First-principles data

When Fe6GeSi (space group P4/mmm) (under biaxial strain of +1% in the (001) plane) is calculated with r²SCAN, the density of states within about 0.2 eV of the Fermi level is 0.447 states/eV per atom, the spin polarisation near the Fermi level is 1.63 % and the largest spin moment on one atom is 2.684 μB.
When KLiO (space group P63/mmc) is calculated with MACE-MPA-0 (machine-learned potential), the formation energy is -1.44 eV/atom.
We ran PBE on TaWSSe3 (space group P3m1) and found that its density of states within about 0.2 eV of the Fermi level is 0.441 states/eV per atom.
When MnAg2O3 (space group Cmc2_1) is calculated with r²SCAN, the largest spin moment on one atom is 3.000 μB.
We ran PBE on Mo2Ta3C5 (space group Immm) (under biaxial strain of +2% in the (100) plane) and found that its density of states within about 0.2 eV of the Fermi level is 0.459 states/eV per atom, its energy relative to the unstrained cell is 17.45 meV/atom and its mean in-plane stress, positive in tension is 12.34 GPa.
We ran LDA on WS3 (tungsten(VI) sulfide) (space group P4/nmm) (at 6 GPa) and found that its volume is 23.4 Å³/atom.
We ran PBEsol on gamma′-Co3Nb (at 7.5 GPa) and found that its lattice constant a is 3.551 Å, its density is 10.01 g/cm³ and its mean distance to the nearest neighbour is 2.511 Å.
We ran TPSS on HgZn2S2Se (space group P3m1) and found that its volume is 23.1 Å³/atom.
We ran r²SCAN on Mn2CrSr3O9 (space group R3m) and found that its net magnetic moment is 0.13 μB/atom.
When VWCN (space group P2/m) is calculated with PET-OMat-S (machine-learned potential), the formation energy is -0.42 eV/atom.
We ran LDA on FeBe12 (space group I4/mmm) (at the lattice parameters of Be12Ti) and found that its net magnetic moment is 0.00 μB/atom.
We ran r²SCAN on MnCr2Sb3 (space group P-3m1) (under biaxial strain of +0.5% in the (0001) plane) and found that its net magnetic moment is 1.57 μB/atom.
We ran LDA on AlMnBi2O6 (space group P4/mmm) (remark: doubtful) and found that its density of states at the Fermi level is 0.345 states/eV per atom and its largest spin moment on one atom is 2.457 μB.
When orthorhombic iron tetraboride is calculated with PBEsol, the longest distance from Fe to its first shell of neighbours is 2.233 Å.
When ScPO4 (scandium(III) phosphate) (space group I-4) is calculated with PBEsol (remark: doubtful), the bulk modulus is 34 GPa.
We ran PBEsol on Ga3InN4 (space group Pmn2_1) and found that its volume is 12.3 Å³/atom.
We ran PBEsol on SnSb2Te4 (space group I-4m2) (ε_[001] = -3%, uniaxial) and found that its lattice constant a is 6.125 Å, its lattice constant c is 11.83 Å, its density is 6.532 g/cm³, its mean distance to the nearest neighbour is 2.994 Å, its shortest distance from Te to its first shell of neighbours is 2.945 Å and its longest distance from Te to its first shell of neighbours is 3.064 Å. Experiment gives unstrained SnSb2Te4 (trigonal, R-3m) a density of 6.493 g/cm³ (calculated from lattice parameters).
We ran PW91 on ZnCdSe2 (space group R3m) (under biaxial strain of +1.5% in the (0001) plane) (remark: without LO-TO splitting) and found that its highest zone-center phonon frequency is 205 cm-1.
When a sheet of Ge is calculated with PET-OMAD-S (machine-learned potential), the lowest optical phonon at the zone centre (negative if imaginary) is -104.2 cm⁻¹.
We ran MS2 on V2InTlO6 (space group R-3) (R-3 ordered phase, 0% dissimilar pairs) (remark: doubtful: it includes the strain energy of another functional's geometry) and found that its energy relative to the R3 order is 14.51 meV/atom.
When ZrTiSi4 (space group F222) (+1.12% shear strain between [010] and [100]) is calculated with vdW-DF2, the density of states within about 0.2 eV of the Fermi level is 0.395 states/eV per atom, the energy relative to the unstrained cell is 0.492 meV/atom and the shear stress is 0.843 GPa.
We ran PBEsol on Hf2PbBaO6 (space group P4/mmm) (under biaxial strain of +2.25% in the (110) plane) (remark: doubtful) and found that its hole mass (harmonic mean over directions) is 1.520 m_e and its energy relative to the unstrained cell is 13.69 meV/atom.
When LaYC2I2 (space group Cm) (+3.6% biaxial strain in the (001) plane) is calculated with PBE+D3(BJ), the volume is 27.0 Å³/atom.
When C15 V2Zr (under biaxial strain of +0.5% in the (110) plane) is calculated with SCAN, the theoretical band gap is 0.00 eV. In the lab, unstrained V2Zr (Fd-3m) shows a band gap of 0 eV (a metal, no gap).